At the DFT-LDA level, Sc2TlInSe4 [No. 10] (remark: doubtful: it includes the strain energy of another functional's geometry) shows a formation energy referenced to the R-3m phases of ScInSe2 and ScTlSe2 of 0.567 meV per atom.